Simulation summary

Q: What does LAK with a full core hole on r2SCAN geometries give for an O atom (neighbours Zn at 1.84 Å (which has 4 O), Ga at 1.91 Å (5 O), In at 2.15 Å (6 O)) in InGaZnO₄ in the amorphous state (melt-quench model no. 1, without defects, 1 eV smearing, energy calibration from the experimental ZnO peak position) (remark: not checked against measurements; a learned potential made the glass)?
A: The peak cross-section of the O K-edge absorption (1st of 4 peaks) is 0.80 Mb, the peak cross-section of the O K-edge absorption (2nd of 4 peaks) is 0.78 Mb, the peak cross-section of the O K-edge absorption (3rd of 4 peaks) is 0.72 Mb and the peak cross-section of the O K-edge absorption (4th of 4 peaks) is 0.75 Mb.